{"formula": "AlI + O⁺ + 2e⁻ channel in the electron ionization of gas-phase AlOI", "xc": "CCSD(T)//ωB97X-D3(BJ)", "remark": "not checked against measurements", "E_th (thermochemical, 0 K) [eV]": 17.96}
{"formula": "the gas-phase dissociative ionization e⁻ + IrOBr4 → IrOBr3⁺ + Br + 2 e⁻", "xc": "ωB97M-V//ωB97X-D3(BJ)", "remark": "not checked against measurements", "E_th (thermochemical, 0 K) [eV]": 10.42}
{"formula": "gas-phase dissociative electron attachment e⁻ + BMe2(NH2) → BMe2 + NH2⁻", "xc": "CCSD(T)//ωB97X-D3(BJ)", "remark": "not checked against measurements", "E_th (thermochemical, 0 K) [eV]": 5.09}
{"formula": "electron-impact cracking of C2F3 gas to C2F2⁺ + F + 2e⁻", "case": "parent molecule: trifluorovinyl radical", "xc": "ωB97M-V//ωB97X-D3(BJ)", "remark": "not checked against measurements", "E_th (thermochemical, 0 K) [eV]": 14.04}
{"formula": "AlF⁺ + OH⁻ channel in the electron-impact ion-pair dissociation of gas-phase AlF(OH)", "xc": "CCSD(T)//ωB97X-D3(BJ)", "remark": "not checked against measurements", "E_th (thermochemical, 0 K) [eV]": 11.18}
{"formula": "gas-phase ion-pair formation e⁻ + BMeF → BF⁺ + CH3⁻ + e⁻", "xc": "PBE0-D3(BJ)//ωB97X-D3(BJ)", "remark": "not checked against measurements", "E_th (thermochemical, 0 K) [eV]": 13.32}
{"formula": "the gas-phase dissociative ionization e⁻ + MoCl(NH2) → MoCl + NH2⁺ + 2 e⁻", "xc": "CCSD(T)//ωB97X-D3(BJ)", "remark": "not checked against measurements", "E_th (thermochemical, 0 K) [eV]": 14.57}
{"formula": "gas-phase dissociative ionization e⁻ + IrCp(cod) → Ir(cod)⁺ + Cp + 2 e⁻", "case": "cod: 1,5-cyclooctadiene", "xc": "ωB97M-V//ωB97X-D3(BJ)", "remark": "not checked against measurements", "E_th (thermochemical, 0 K) [eV]": 10.90}